Calculated properties

Crystal; Case; Theory; Remark; Result
amorphous HfO₂ surface with an OH density of 6.7 nm⁻²; "reaction FC6H4NH2* → FC6H4NH2 at a full inhibitor layer of FC6H4NH2 (bound by FC6H4NH2 + OH* → C6H5NF* + H2O; 3.3 per nm²), 1.19 nm² periodic slab model"; transition-state theory on ωB97M-V//r2SCAN+rVV10; "r2SCAN+rVV10 missed its lab check on layers' densities and losses; one patch of a glass that a learned potential made; the saddle may be that of another motion"; "forward activation energy from the Arrhenius equation at 250 °C 0.45 eV; log10[k₊ (s⁻¹)] for the forward reaction at 250 °C 9.0; log10 of the reverse rate constant in s⁻¹ at 250 °C 8.9"
clean (111) facet of Cu; "reaction SiC4H11* → C4H9* + SiH* + H* at a full inhibitor layer of butylsilane (bound by SiH3(nBu) → SiC4H11* + ½ H2; 6.1 per nm²), 1.48 nm² periodic slab model"; transition-state theory on r2SCAN+rVV10; "this method missed its lab check on layers' densities and losses; a higher saddle may lie on the way; a surface atom is also pulled from its site; with estimated vibrations"; "forward activation energy from the Arrhenius equation at 250 °C 2.24 eV; log10 of the forward pre-exponential factor (in s⁻¹) at 250 °C 12.9; log10[k₊ (s⁻¹)] for the forward reaction at 250 °C -8.6; log10 of the site-normalised forward rate (s⁻¹) at 250 °C, reverse step neglected -8.6"
pristine TiN(100); "reaction 2 PC4H10O3* → PC4H10O2* + PC4H9O3* + HO* at a full inhibitor layer of butylphosphonic acid (bound by BuPO3H2 → PC4H10O3* + ½ H2; 5.6 per nm²), 1.78 nm² periodic slab model"; transition-state theory on r2SCAN+rVV10; "this method missed its lab check on layers' densities and losses; with estimated vibrations"; "forward activation energy from the Arrhenius equation at 250 °C 2.72 eV; log10 of the forward pre-exponential factor (in s⁻¹) at 250 °C 13.3; log10[k₊ (s⁻¹)] for the forward reaction at 250 °C -12.8; log10 of the site-normalised forward rate (s⁻¹) at 250 °C, reverse step neglected -12.8"
clean (0001) facet of Ru; "reaction C2H5S* → C2H5* + S* at a full inhibitor layer of diethyl sulfide (bound by Et2S → C2H5S* + C2H5*; 2.5 per nm²), 1.57 nm² periodic slab model"; transition-state theory on r2SCAN+rVV10; "this method missed its lab check on layers' densities and losses; with estimated vibrations"; "forward activation energy from the Arrhenius equation at 250 °C 0.59 eV; log10 of the forward pre-exponential factor (in s⁻¹) at 250 °C 13.3; log10[k₊ (s⁻¹)] for the forward reaction at 250 °C 7.5; log10 of the site-normalised forward rate (s⁻¹) at 250 °C, reverse step neglected 7.5"